Task: estimate the HSE06@PBE result for trigonal Pb2GeSiO8 in P3 (on the lattice of Sn2GeSiO8).
Answer: computed band gap 3.02 eV

Q: What does LAK give for a two-dimensional (2D) nanosheet of InSbSeTe2 (on the lattice of BiSbSeTe2) (remark: doubtful)?
A: The electron affinity is 4.81 eV.

Q: What does optB88-vdW give for a sheet of MoReSe4?
A: The density of states within about 0.2 eV of the Fermi level is 0.480 states/eV per atom.

Q: What does GFN1-xTB (tight binding) give for MoSSe in P-6m2 (remark: doubtful: it relaxed to a cell whose proportions differ from the given one's by over 8%)?
A: The volume is 19.0 Å³ per atom.